Within r²SCAN+rVV10, polar o-HfO2 co-doped on the cation sublattice with La (6.25%) and Nb (6.25%) (fully relaxed, single Hf28La2Nb2O64 SQS) (remark: not checked against measurements) is found to have a K_VRH of 212 GPa and a shear modulus (Voigt–Reuss–Hill average) of 110 GPa.